First-principles data

[r²SCAN] CsCl-type CdY: enthalpy of formation = -0.40 eV atom⁻¹